Within DFT-r2SCAN, AlMoReO8 (space group P-1) is found to have a net moment of 0.00 μB per atom.
ThMoB4 (space group Cmmm) was studied in DFT-r2SCAN (remark: the magnetic order is undecided), where its net moment equals 0.06 μB per atom.
Within vdW-DF-cx, SrNI (space group C2/m) is found to have a net moment of 0.00 μB per atom.
BiCuTe2 (space group P3m1) was studied in r2SCAN+rVV10, where its net moment equals 0.00 μB per atom.
NbO(PO4) (space group P4/n) was studied in DFT-r2SCAN, where its net moment equals 0.00 μB per atom.
PbGeTeO6 (space group P312) was studied in r2SCAN+rVV10, where its net moment equals 0.00 μB per atom.
ThTeF2 (space group R3m) was studied in r2SCAN+D4, where its net moment equals 0.00 μB per atom.
Within r2SCAN+rVV10, Sr2SiSe4 (space group P21/m) is found to have a net moment of 0.00 μB per atom.
Within DFT-PBE, NbOs (space group Pm-3m) is found to have a net moment of 0.00 μB per atom.
Within DFT-r2SCAN, Sr2Cu2O5 (space group P4/mmm) is found to have a net moment of 0.07 μB per atom.
La2RhPtH (space group Amm2) was studied in r2SCAN+rVV10, where its net moment equals 0.00 μB per atom.
Ba2CuAu (space group Amm2) was studied in DFT-PBE, where its net moment equals 0.00 μB per atom.
Within r2SCAN+D4, BiZnO2Cl (space group Pmmn) is found to have a net moment of 0.00 μB per atom.
Zr3Sn8O22 (space group P21) was studied in DFT-r2SCAN, where its net moment equals 0.00 μB per atom.
Within DFT-r2SCAN, Mg(BF4)2 (space group P-3m1) is found to have a net moment of 0.00 μB per atom.
Within r2SCAN+rVV10, CuAcO2 (space group R-3m) is found to have a net moment of 0.00 μB per atom.
Within r2SCAN+rVV10, Cu3I2Cl (space group Pnma) is found to have a net moment of 0.00 μB per atom.
Within r2SCAN+rVV10, Ca3Sn4Se7 (space group R3) is found to have a net moment of 0.00 μB per atom.
Within DFT-r2SCAN, Cr3Si-type Nb3Pt is found to have a net moment of 0.00 μB per atom.
Within r2SCAN+rVV10, Na2PbCl6 (space group R-3) is found to have a net moment of 0.00 μB per atom.
Within DFT-r2SCAN, ThAl2Si2 (space group P4/mmm) is found to have a net moment of 0.00 μB per atom.
Zr3N3Br2Cl (space group C2/m) was studied in r2SCAN+rVV10, where its net moment equals 0.00 μB per atom.
Y3Ni4I (space group P-6m2) was studied in r2SCAN+rVV10 (remark: the magnetic order is undecided), where its net moment equals 0.00 μB per atom.
NiAs-type PtSn was studied in DFT-PBE, where its net moment equals 0.00 μB per atom.